{"formula": "ZnCd₂Te₂Se", "sg": "#36", "case": "(310) slab, outermost layer CdTe, subsurface CdZnTeSe", "xc": "r2SCAN+rVV10", "calculated surface gap [eV]": 1.32}
{"formula": "Al₂MnTi", "sg": "#123", "case": "(102) slab, outermost layer Al2MnTi, subsurface Al2MnTi", "xc": "r²SCAN", "directionally averaged tensile surface stress [N/m]": 0.4}
{"formula": "1T-SnSe2", "sg": "P-3m1", "case": "Ga on Sn's site", "xc": "r2SCAN+rVV10 with HSE06 band edges", "(−1/0) CTL above the VBM [eV]": 0.52, "(−1/0) CTL below the CBM [eV]": 0.78}
{"formula": "La₄N₂S₃", "sg": "#58", "case": "(101) slab, outermost layer S (out of LaS), subsurface La (out of LaS) and La, from the bulk band edges", "xc": "r²SCAN", "E_vac − E_VBM [eV]": 5.13}
{"formula": "beta-CuSCN", "sg": "#186", "case": "(213̄0) slab, outermost layer CuSCN, subsurface CuSCN", "xc": "r²SCAN", "surface energy [J m⁻²]": 0.22}
{"formula": "SnSr₄O₆", "sg": "#167", "case": "(112̄0) slab, outermost layer 2 Sr, subsurface 2 O", "xc": "r²SCAN", "surface energy [J m⁻²]": 0.87}
{"formula": "Sn₂Mn", "sg": "#140", "case": "(110) slab, outermost layer Sn, subsurface 2 Mn", "xc": "r²SCAN", "electron work function [eV]": 4.16}
{"formula": "tetragonal TiMg₂O₄", "case": "Ti-site vacancy", "xc": "HSE06", "remark": "further charges may be stable", "(+3/+4) CTL above the VBM [eV]": 0.29, "(+3/+4) CTL below the CBM [eV]": 4.94, "(+1/+3) CTL above the VBM [eV]": 0.51, "(+1/+3) CTL below the CBM [eV]": 4.72, "(0/+1) CTL above the VBM [eV]": 1.32, "(0/+1) CTL below the CBM [eV]": 3.91}
{"formula": "SnRhZr", "sg": "#190", "case": "neutral Rh-site vacancy, site 2b at 0 0 0.25, Rh-rich", "xc": "r²SCAN", "unrelaxed defect formation energy [eV]": 2.46, "total magnetic moment change ΔM [Bohr magnetons]": 0.0}
{"formula": "Hf3TiO8", "sg": "P-1", "case": "O vacancy, site 2i at 0.43 0.66 0.92", "xc": "DD-RSH-CAM", "remark": "further charges may be stable", "full width at half maximum of the emission band at room temperature for hole capture at charge +1 [eV]": 0.74}
{"formula": "TiIrP", "sg": "Pnma", "case": "(001) surface, ending in Ti over P", "xc": "r²SCAN", "surface relaxation Δz of the outer Ti atoms (relative to the slab center, outward positive) [angstrom]": -0.15}
{"formula": "baddeleyite-type TaON", "case": "N-site vacancy", "xc": "DD-RSH-CAM", "(+1/+3) CTL above the VBM [eV]": 1.91, "(+1/+3) CTL below the CBM [eV]": 1.47}
{"formula": "Rb2Gd4Cu4S9", "sg": "C2/m", "case": "(001) surface, ending in Cu over S, from the bulk band edges", "xc": "HSE06", "electron affinity (EA) [eV]": 3.51}
{"formula": "YAu2", "sg": "I4/mmm", "case": "(110) surface, ending in YAu2 over YAu2", "xc": "r²SCAN", "directionally averaged tensile surface stress [N/m]": 1.7}
{"formula": "ordered InAs₀.₅P₀.₅", "sg": "#122", "case": "Ho-on-In substitution, in the growth that favours it most", "xc": "r2SCAN+rVV10 with HSE06 band edges", "midgap formation energy [eV]": 1.69}
{"formula": "tetragonal PbTeO₃", "case": "interstitial Pb, in the growth that favours it most", "xc": "r2SCAN with HSE06 band edges", "remark": "further charges may be stable", "E_f(q = -2, E_F = E_VBM) [eV]": 10.32}